TaBe3 (R-3m): theory against experiment

Density
- calculated, DFT (PBE): 8.27 g/cm³
- calculated, DFT (r2SCAN): 8.32 g/cm³
- calculated, DFT-LDA: 8.68 g/cm³
- measured: 8.345 g/cm³ (X-ray density)